Simulation summary

Formula	Case	Method	Remark	Mean ΔE$_{rxn}$ from zero up to this coverage [eV]
Ge(111)-H surface with 4.8 nm⁻² of additional adsorbed H on top of one H per top Ge atom	reaction H(g) → H(surface), 1.25 nm² surface cell	rev-vdW-DF2//r2SCAN+rVV10	r2SCAN+rVV10 missed its lab check on metals; a rebuilt layer, which a real surface needn't reach	-2.18